r2SCAN run on NiAuSn2 [P-3m1] finished: calculated electronic band gap = 0.00 eV
HSE06 run on MoBe8Sn4Si3As16 [I-4, no. 82] finished: calculated electronic band gap = 1.18 eV
r2SCAN run on Zr15MnSi16 [C2, no. 5] finished: calculated electronic band gap = 0.00 eV
r2SCAN+rVV10 run on Li4Ba3Si8 [C2/m] finished: calculated electronic band gap = 0.00 eV
r2SCAN+rVV10 run on NaPr3Te4 [Pm-3m, no. 221] (remark: 4f levels left out) finished: calculated electronic band gap = 0.00 eV
HSE06 run on Tl2Ti4(AsO4)(PO4)5 [C2, no. 5] finished: calculated electronic band gap = 4.11 eV
r2SCAN+rVV10 run on GaAl7Si16O40(O2)4 [P1] finished: calculated electronic band gap = 3.71 eV
HSE06 run on Ca3Cu12MgSn16O48 [Fmm2, no. 42] finished: calculated electronic band gap = 3.16 eV
r2SCAN run on CsCl-type LiAu [Pm-3m] finished: calculated electronic band gap = 0.00 eV
HSE06 run on Y16InRu15O48 [P-1, no. 2] finished: calculated electronic band gap = 1.74 eV
HSE06 run on K2Ga4O7 [P-31m, no. 162] finished: calculated electronic band gap = 4.92 eV
r2SCAN+rVV10 run on LiInSnO4 [Imma] finished: calculated electronic band gap = 2.87 eV